Computed values

hexagonal lanthanum oxysulphide (P3̄m1), As substituting for S (AsS), +3% equibiaxial strain parallel to (0001), As doping level 25% / DFT (PBEsol) / net spin magnetisation per cell 0.999 Bohr magnetons / maximum spin magnetic moment on a single atom 0.310 Bohr magnetons
AlAu₈Pd₂ (P1̄), neutral Pd vacancy (VPd), 33-site supercell, all Δμ = 0 relative to the elemental phases / hybrid DFT (HSE06) (remark: doubtful: it includes the strain energy of another functional's geometry) / defect formation enthalpy ΔHf 1.1 eV
CrGeZr (P31m), neutral Zr-on-Cr antisite (ZrCr), 27-site supercell, all Δμ = 0 relative to the elemental phases / SOGGA (remark: doubtful: it includes the strain energy of another functional's geometry) / defect formation enthalpy ΔHf -0.6 eV
BiLa₂N, (100) thin film, t ≈ 7 Å, outermost La atoms replaced with In / DFT (r2SCAN) / work function φ 3.6 eV